Calculated properties

With HSE, we obtain for oxygen vacancy near the a-ZrO2/a-SiO2 interface (site with 1 Si and 1 Zr neighbors in amorphous ZrO2, 0.3 Å away from interface 1) (remark: one site in one model) a total spin moment in charge state 0 of 0.00 μB and a shortest Si-Zr distance across the vacancy in charge state 0 of 2.88 angstrom.
With r²SCAN+rVV10, we obtain for the reaction O-H* + Ir(acac)3 → O-Ir(acac)2* + Hacac (first ligand exchange) on hydroxylated monoclinic HfO2(-111), with 2.3 terminal OH and 2.3 bridging OH per nm² (1.31 nm² cell) (remark: a structure isn't fully relaxed) a ZPE correction to the reaction energy, separated reactants → separated products of -0.02 eV.
With transition-state theory on rev-vdW-DF2//r²SCAN+rVV10, we obtain for the reaction Ru(PhEt)(Et-chd) → Ru(PhEt)* + Et-chd* (Ru(PhEt)(Et-chd) = (1-ethyl-1,4-cyclohexadiene)(ethylbenzene)ruthenium) at a full inhibitor layer of butanal (bound by butanal → C4H7O* + ½ H2; 3.8 per nm²) on pristine Ru(0001) (1.57 nm² slab cell, gas phase at 10 Pa) (remark: not checked against measurements; a surface atom is drawn up, over an unknown barrier; from a constrained structure, not a true saddle; its electronic state is in doubt; the final products' energy is unknown; the inhibitors move aside, over an unknown barrier; with estimated vibrations) a common logarithm of the net per-site reaction rate in s⁻¹ at 150 °C, competition from other reactions ignored of -57.2, a common logarithm of the net per-site reaction rate in s⁻¹ at 250 °C, competition from other reactions ignored of -46.3 and a common logarithm of the net per-site reaction rate in s⁻¹ at 350 °C, competition from other reactions ignored of -38.9.
Calculations on a self-supporting film (orientation (100), thickness 0.83 nm) of IrSi (iridium monosilicide) [Pnma] (slab of 9 atomic planes cleaved to leave Si 1.00 Å above the underlying Ir plane on each face, conduction along [010] at 300 K) with PBEsol on rescaled r²SCAN geometries (remark: not checked against measurements) yield a ballistic electrical conductance per unit transverse length of 6.04 G₀/nm, an area-specific ballistic conductance G_bal/A of 0.565 ×10¹⁵ S/m², a ballistic conductance per unit area relative to bulk of 0.815 and a conductivity ratio σ/σ_bulk assuming equal, constant relaxation times of 0.556.
With LAK, we obtain for the Y-Au-Sn compound Y2Au2Sn [P4_2/mnm] (r2SCAN lattice parameters and atomic positions) an average Fermi velocity of 6.01 ×10⁵ m/s.
Calculations on the short-circuited Co(0001)/Pca2_1-Hf0.5Zr0.5O2(111)/Co(0001) heterostructure (thickness: 6 cation planes, alloy: ordered, electrodes: hcp Co strained to the film, model: abrupt single-domain, P reference: cubic fluorite) with PBEsol on r²SCAN+rVV10 geometries (remark: the same calculation in HSE06 missed its lab check) yield an electron barrier height for polarization directed away from the interface of 1.38 eV, a Φ_n (P pointing toward the interface) of 1.37 eV, a p-type Schottky barrier with polarisation pointing away from the interface of 2.64 eV and a depth of the valence-band maximum below the electrode Fermi level (P toward the interface) of 2.65 eV.
With harmonic transition-state theory on optB88-vdW//rev-vdW-DF2, we obtain for dissociation of adsorbed CH2N(CH)CHC into adsorbed CH2N(C)CHC and an adsorbed H atom on Ni-terminated δ-Ni2Si(100) (axes b < a < c) (remark: the same calculation in rev-vdW-DF2 missed its lab check on barriers) a base-10 logarithm of the forward reaction rate constant in s⁻¹ at 200 °C of 5.8, a base-10 logarithm of the forward reaction rate constant in s⁻¹ at 300 °C of 7.1, a base-10 logarithm of the forward reaction rate constant in s⁻¹ at 400 °C of 8.0 and a base-10 logarithm of the per-site reverse rate constant in s⁻¹ at 300 °C and unit coverages of 10.3.
With r²SCAN-D4/SMD//B3LYP-D4, we obtain for the aqueous cleavage of the Si-O bond of Si(OH)3-OSi(OH)3 (a cluster model of SiO2) by water (helped by acetic acid) (3 further explicit waters, etchant at 1 mol/L, associative path) (remark: this method missed its lab check; the change with temperature is unreliable) a log10 of the pseudo-first-order Eyring rate constant per bond in s⁻¹ at 80 °C and 1 mol/L etchant of 0.9.
Calculations on the band of the bend of NH bonded to two Si (mixed with the antisymmetric Si-N stretch of NH bonded to two Si; 6 modes per cell) on β-phase Si3N4 (10-10) surface with areal densities of 4.5 NH2/nm² and 4.5 NH/nm² (A_cell = 1.3 nm²) with rev-vdW-DF2 (remark: such values missed their lab check in r2SCAN+rVV10) yield a mean harmonic wavenumber weighted by IR intensity of 1141 cm-1.
Calculations on the transition state for diffusion of N into the stepped Mo(321) surface (N at 1.8 at./nm², between its strongest binding sites 0 to 2.15 Å and 2.15 to 4.3 Å under the surface) with rev-vdW-DF2 yield a vertical offset of N above the highest atoms of the clean substrate of -3.95 angstrom, a shortest N–Mo distance of 1.94 angstrom and a QTAIM charge of N of -1.34 e.
Calculations on adsorbed CH2NH2 on Al/Sc-terminated Al3Sc(111) with rev-vdW-DF2 (remark: this method missed its lab check) yield a formation energy w.r.t. CH4(g) + NH3(g) + H2(g) of 0.45 eV.
With LAK on r²SCAN geometries, we obtain for an O atom (bonded to 2 In and 2 Zn; 3.46 Å from the defect) at interstitial H (charge -1; as H on metal; nearest metals Zn at 1.5 Å, Ga at 2.1 Å, In at 3.3 Å, Zn at 3.4 Å and Ga at 3.5 Å) in amorphous In-Ga-Zn-O (In:Ga:Zn = 1:2:1) (remark: such values missed their lab check; a learned potential made the glass; usually not the lowest form at this charge; includes a lasting rearrangement of the glass; the sign means little, as η is near 1) a ¹⁷O quadrupole coupling constant (C_Q) of 2.51 MHz.
Calculations on the gas-phase dissociation RhCp(CO)(SMe2) → Rh(CO)(SMe2) + Cp with r²SCAN-D4//ωB97X-D3(BJ) (remark: not checked against measurements) yield a bond cleavage energy at 0 K of 3.44 eV.
With r²SCAN, we obtain for a Si-for-Zr substitution paired with interstitial O in monoclinic zirconium oxide (O site (3 × Zr, 2.05–2.16 Å), q = -2) a Bader charge of one O atom 4.1 Å from the defect center (lower value of the 2 types at that distance) of -1.48 e, an O QTAIM charge (single atom, 4.1 Å from the defect centre, higher-valued of 2 site types there) of -1.28 e, a Bader effective charge of an individual O atom at a distance of 4.4 Å from the defect center of -1.50 e, a Bader effective charge of an individual Zr atom at a distance of 4.7 Å from the defect center of 2.65 e, a Bader effective charge of an individual Zr atom at a distance of 4.9 Å from the defect center of 2.65 e and a Bader effective charge of an individual O atom at a distance of 5.1 Å from the defect center of -1.53 e.
With HISS, we obtain for nitrogen incorporated in place of oxygen in the amorphous InGaZnO4 network (½N2 and ½O2 reservoirs, electron chemical potential at the CBM, O site with Ga/Zn/In bonds of 1.84/1.96/2.19 Å in the defect-free cell) (remark: a learned potential made the glass; not checked against measurements, and a related check on crystals missed; a single hole may be bound too weakly; one site in one model) a formation energy at charge 0 of 4.54 eV.
Calculations on the etch step Cl2(g) → Cl (near the surface, with no covalent bond to it) + Cl (on a further Si), with none of the surface's bonds parted (the first reaction of Cl2 near the Si-Ge back bond of (*Ge)SiCl3; once the site has reacted with 2 Cl2; Ge in place of two of the site's Si neighbours) on dimer-reconstructed Si(100)-(2×1) surface with each dimer atom capped by one Cl (A = 1.18 nm² per surface cell) with r²SCAN+rVV10 (remark: this method missed its lab check on barriers; a higher saddle may lie on the way; another bond may react more easily; includes the strain of a crowded layer) yield an activation barrier relative to the adsorbed state of 1.21 eV, an E_TS relative to the separated reactants of 1.02 eV and a max_(i<j) (E_j − E_i) along the reaction path of 1.21 eV.
Calculations on an interstitial O2 molecule in amorphous In-Ga-Zn oxide (In:Ga:Zn = 3:1:1) (at a site beside a void where it rests at charge 0 as a triplet O2 molecule, with O bonded to no metal, and O bonded to no metal) with HSE06 (relaxed in HSE06) (remark: a learned potential made the glass; not checked against measurements, and a related check on crystals missed; one site in one model) yield a (0/2-) defect level below the bottom of the conduction band of 0.02 eV, a (0/1-) defect level below the bottom of the conduction band of -0.14 eV and a (1-/2-) defect level below the bottom of the conduction band of 0.19 eV.
Calculations on interstitial oxygen in amorphous gallium zinc oxide (Ga:Zn = 1:2) (at a site where it rests at charge 0 as a peroxide ion, with O bonded to Zn at 1.97 Å, Ga at 2.21 Å, Zn at 2.24 Å, and O bonded to Zn at 1.93 Å, Zn at 2.00 Å, Fermi level at the conduction band minimum, against ½O2) with DD-PBE0 (remark: a learned potential made the glass; not checked against measurements, and a related check on crystals missed; one site in one model) yield a formation energy at charge 0 of 1.00 eV.
Calculations on an O atom (neighbours Ga at 1.85 Å (which has 5 O), In at 2.05 Å (5 O), In at 2.05 Å (4 O)) in amorphous In-Ga-Zn-O (In:Ga:Zn = 4:1:1) (pristine, quenched model 2, 1 eV broadening, energies calibrated against the measured ZnO peak) with r²SCAN with half a core hole (remark: not checked against measurements; a learned potential made the glass) yield an O K-edge σ_abs at peak 1 of 2 of 1.01 Mb and a cross section at the 2nd of 2 maxima in the O K-edge NEXAFS of 1.36 Mb.
With PBEsol (partly with r²SCAN force constants) + T-matrix and Boltzmann transport, we obtain for a W-for-C substitution in 4H-silicon carbide (4H, C h-site, q = 0, off-site relaxed W, akin to an interstitial plus adjacent vacancy, n_def = 1 × 10^20 cm^-3) (remark: the same calculation in r2SCAN missed its lab check; from a small supercell, whose images affect the defect strongly) a 300 K lattice thermal conductivity k_⊥c of 96.7 W/mK and a κ_ph(300 K) along c of 90.8 W/mK.
With ωB97X-D3(BJ), we obtain for the gas-phase oxidative addition IrCp + SiH4 → IrH(SiH3)Cp a Si–H distance in the product (broken bond) of 2.58 angstrom, a residual Si···H Mayer bond order in the product after cleavage of that bond of 0.07, a new Ir–Si bond length in the product of 2.34 angstrom, a Mayer bond order (MBO) of the newly formed Ir–Si bond in the product of 1.01, a new Ir–H bond length in the product of 1.61 angstrom and a Mayer bond order (MBO) of the newly formed Ir–H bond in the product of 0.87.
Calculations on a slab model of the orthorhombic Pca21 Hf0.5Zr0.5O2 (111) surface (free-standing, 5 cation layers) (P ∥ c, alternating Hf/Zr planes, 3 H2O(ads)/45 Å² on each face) with r²SCAN+rVV10 (remark: not checked against measurements) yield an energy of the uncleaved crystal above the bulk monoclinic phase (space group P21/c) of 38.7 meV per cation.
Calculations on the gas-phase reaction MoOBr → MoO + Br with optB88-vdW//PBE0-D3(BJ) (remark: not checked against measurements) yield a reaction enthalpy at 298 K of 404.6 kJ/mol.
Calculations on V_Si near the interface of a pseudomorphic Si0.75Ge0.25 epilayer on Si(001) (0.7 Å deep in Si0.75Ge0.25 from interface 1, site coordinated by 1 Ge and 3 Si) with HSE (remark: one site in one model) yield a total spin moment in charge state +2 of 0.00 μB and a shortest Si-Si distance across the vacancy in charge state +2 of 3.72 angstrom.